Calculated properties

alpha-titanium monoxide [C2/m]
functional: rev-vdW-DF2
average DOS within approximately ±0.2 eV of the Fermi level: 0.390 states/eV per atom